First-principles data

We ran LAK on a neutral Te vacancy (site 1 of 3) in Hg6SeTe5 in P2 (24-atom cell, from the pure elements) (remark: doubtful: it includes the strain energy of another functional's geometry) and found that its formation energy is 0.6 eV.
We ran r2SCAN meta-GGA on a neutral Mo vacancy in WMoSi2 in P4mm (32-atom cell, from the pure elements) and found that its formation energy is 3.8 eV.
When a neutral sulfur-on-tin antisite in S3SnTeV in P3m1, trigonal (24-atom simulation cell, with respect to the elemental phases) is calculated with HSE06+D3(BJ) (remark: doubtful: it includes the strain energy of another functional's geometry), the formation energy is 3.6 eV.
We ran PET-OMAD-S (machine-learned potential) on neutral hydrogen at an interstitial site in Al2Y3 in P4/mbm, tetragonal (30-atom simulation cell, Al-rich chemical potentials) (remark: doubtful: it relaxed to a cell whose proportions differ from the given one's by over 8%) and found that its formation energy is -1.2 eV.
We ran HSE06 hybrid DFT on a neutral iridium-on-zinc antisite in CuIrSrZn in R3m, rhombohedral (32-atom simulation cell, with respect to the elemental phases) (remark: doubtful: it includes the strain energy of another functional's geometry) and found that its formation energy is 0.1 eV.
We ran r2SCAN meta-GGA on a neutral vacant oxygen site in B2NbO6Sr in R-3, rhombohedral (30-atom simulation cell, with respect to the elemental phases) and found that its formation energy is 5.5 eV.
When a neutral molybdenum-on-tantalum antisite in Mo5TaW in I4mm, tetragonal (35-atom simulation cell, with respect to the elemental phases) is calculated with r2SCAN+SOC (remark: doubtful: it includes the strain energy of another functional's geometry), the formation energy is 0.6 eV.
When a neutral vacant platinum site in Ga2PtRh3 in P2/m, monoclinic (24-atom simulation cell, with respect to the elemental phases) is calculated with AM05 (remark: doubtful: it includes the strain energy of another functional's geometry), the formation energy is 2.1 eV.
We ran TM on a neutral vacant indium site in Ca4InSb in P4/mmm, tetragonal (24-atom simulation cell, with respect to the elemental phases) (remark: doubtful: it includes the strain energy of another functional's geometry) and found that its formation energy is 2.1 eV.
When a neutral tin-on-platinum antisite in Pt2S7Sn2Te in Cm, monoclinic (24-atom simulation cell, with respect to the elemental phases) is calculated with MACE-MPA-0 (machine-learned potential), the formation energy is 0.1 eV.
When a neutral vacant iridium site in CoIr2V in P4/mmm, tetragonal (32-atom simulation cell, with respect to the elemental phases) is calculated with r2SCAN+SOC, the formation energy is 3.1 eV.
When a neutral vacant gallium site (8-fold site) in Ga2InSn in P4/nmm, tetragonal (32-atom simulation cell, with respect to the elemental phases) is calculated with DFT (PBEsol), the formation energy is 0.4 eV.
When a neutral vacant palladium site (next to 8 Pd and 4 Ti) in BiPd6Ti in P4/mmm, tetragonal (32-atom simulation cell, with respect to the elemental phases) is calculated with HSE06 hybrid DFT (remark: doubtful: it includes the strain energy of another functional's geometry), the formation energy is 2.0 eV.
When a neutral vacant barium site in Ba2CdF2Se2 in P-4m2, tetragonal (28-atom simulation cell, with respect to the elemental phases) is calculated with r2SCAN+D3(BJ), the formation energy is 8.1 eV.
We ran HSE06 hybrid DFT on neutral argon at an interstitial site in LiRhSe2 in P-3m1, trigonal (36-atom simulation cell, with respect to the elemental phases) (remark: doubtful: it includes the strain energy of another functional's geometry) and found that its formation energy is 4.6 eV.
When a neutral vacant cadmium site (site 2 of 2) in BeCd2MgTe4 in Cm, monoclinic (48-atom simulation cell, with respect to the elemental phases) is calculated with DFT (PBEsol) (remark: doubtful: it relaxed to a cell whose proportions differ from the given one's by over 8%), the formation energy is 2.2 eV.
When a neutral vacant germanium site (site 3 of 4) in ordered Sn0.125Ge0.75Si0.125 in Amm2, orthorhombic (32-atom simulation cell, with respect to the elemental phases) is calculated with r2SCAN meta-GGA (remark: doubtful), the formation energy is 2.9 eV.
We ran HSE06 hybrid DFT on a neutral C vacancy (site 2 of 2) in Zr8In2C3N3 in P-3m1 (48-atom cell, from the pure elements) (remark: doubtful: it includes the strain energy of another functional's geometry) and found that its formation energy is 2.8 eV.
We ran r2SCAN meta-GGA on a neutral vacant lithium site in LiZr3 in I4/mmm, tetragonal (32-atom simulation cell, Zr-rich chemical potentials) and found that its formation energy is 2.5 eV.
We ran OFR2 on a neutral vacant palladium site (site 3 of 5) in CrPd14Te in P4/mmm, tetragonal (32-atom simulation cell, with respect to the elemental phases) (remark: doubtful: it includes the strain energy of another functional's geometry) and found that its formation energy is 3.6 eV.
When a neutral vacant sulfur site (next to 3 Sn) in HfS6Se2Sn3 in C2/m, monoclinic (24-atom simulation cell, with respect to the elemental phases) is calculated with PET-MAD-S 1.6 (machine-learned potential), the formation energy is 1.7 eV.
When a neutral vacant potassium site in K2Po2Zn in Ibam, orthorhombic (30-atom simulation cell, with respect to the elemental phases) is calculated with HSE06 hybrid DFT (remark: doubtful: it includes the strain energy of another functional's geometry), the formation energy is 3.0 eV.
We ran r2SCAN meta-GGA on a neutral tantalum-on-titanium antisite in Mo4TaTi in Cmmm, orthorhombic (36-atom simulation cell, with respect to the elemental phases) and found that its formation energy is 0.0 eV.
When a neutral niobium-on-hafnium antisite (site 3 of 3) in C7Hf3Nb3Ti in Cm, monoclinic (42-atom simulation cell, with respect to the elemental phases) is calculated with r2SCAN+SOC (remark: doubtful: it includes the strain energy of another functional's geometry), the formation energy is 0.9 eV.